Crystal; Symmetry; System; lab value; Theory; Remark; Result
BaIn2; P4/nmm; -; -; GGA-PBEsol; doubtful; "elastic stiffness constant C44 14.45 GPa; Poisson's ratio (Voigt–Reuss–Hill average) 0.231; v_L (polycrystal) 2.911 km/s; polycrystalline transverse sound velocity 1.721 km/s; Debye temperature (elastic) 176.6 K"
InSc3Al2N6; P3m1; -; -; SevenNet-0 (machine-learned potential); -; "elastic stiffness constant C44 53.42 GPa; Poisson's ratio (Voigt–Reuss–Hill average) 0.340; v_L (polycrystal) 7.464 km/s; polycrystalline transverse sound velocity 3.674 km/s; Debye temperature (elastic) 515.8 K"
Cd3Zn3S5Se; P3m1; -; -; Stillinger-Weber (force field); -; "elastic stiffness constant C44 35.69 GPa; Poisson's ratio (Voigt–Reuss–Hill average) 0.275; v_L (polycrystal) 5.186 km/s; polycrystalline transverse sound velocity 2.890 km/s; Debye temperature (elastic) 338.1 K"
SnAl2; P6_222; -; -; PET-OMat-S (machine-learned potential); -; elastic stiffness constant C44 3.43 GPa
Al2NP; P-4m2; -; -; PET-MAD-S 1.6 (machine-learned potential); -; "elastic stiffness constant C44 92.40 GPa; Poisson's ratio (Voigt–Reuss–Hill average) 0.284; empirically estimated Vickers hardness 10.23 GPa; v_L (polycrystal) 8.976 km/s; polycrystalline transverse sound velocity 4.932 km/s; Debye temperature (elastic) 667.5 K"
scandium orthoaluminate; R32; -; ScAlO3 (perovskite, Pnma): longitudinal speed of sound 10.08 km/s (isotropic aggregate), transverse speed of sound 5.72 km/s (isotropic aggregate value); MACE-MPA-0+D3(BJ) (machine-learned potential); -; "elastic stiffness constant C44 94.55 GPa; Poisson's ratio (Voigt–Reuss–Hill average) 0.281; v_L (polycrystal) 9.201 km/s; polycrystalline transverse sound velocity 5.077 km/s; Debye temperature (elastic) 778.7 K"
Hg2SSe; R-3m; lattice fixed to that of Pb2SSe; -; DFT-LDA; -; elastic stiffness constant C44 4.73 GPa
MgGeSi; R3m; -; -; PET-OMAD-S (machine-learned potential); -; "elastic stiffness constant C44 28.87 GPa; Poisson's ratio (Voigt–Reuss–Hill average) 0.264; v_L (polycrystal) 5.474 km/s; polycrystalline transverse sound velocity 3.101 km/s; Debye temperature (elastic) 380.6 K"
Al4SbAs3; P-43m; -; -; GGA-PBE; -; "elastic stiffness constant C44 47.16 GPa; Poisson's ratio (Voigt–Reuss–Hill average) 0.246; empirically estimated Vickers hardness 5.632 GPa; v_L (polycrystal) 5.443 km/s; polycrystalline transverse sound velocity 3.158 km/s; Debye temperature (elastic) 355.8 K"
Pb2CGe; R3m; -; -; PET-OMat-S (machine-learned potential); -; elastic stiffness constant C44 19.00 GPa
IrNiCu; P3m1; -; -; MACE-MPA-0 (machine-learned potential); -; "elastic stiffness constant C44 78.00 GPa; Poisson's ratio (Voigt–Reuss–Hill average) 0.310; v_L (polycrystal) 5.050 km/s; polycrystalline transverse sound velocity 2.648 km/s; Debye temperature (elastic) 378.1 K"
Y2GaN3; P3m1; -; -; SevenNet-l3i5 (machine-learned potential); -; "elastic stiffness constant C44 39.07 GPa; Poisson's ratio (Voigt–Reuss–Hill average) 0.420; v_L (polycrystal) 5.303 km/s; polycrystalline transverse sound velocity 1.966 km/s; Debye temperature (elastic) 262.3 K"